Simulation summary

formula & symmetry & functional & density [g/cc] & energy relative to the most stable decomposition products [meV per atom] & E_coh [eV per atom] \\
\hline
ordered Ga0.75Al0.25N & Pm, monoclinic & r²SCAN & 5.45 & 4 & 4.80 \\